Calculated properties

HfPdNiAl (P-3m1) by r2SCAN+rVV10 → formation energy -0.73 eV per atom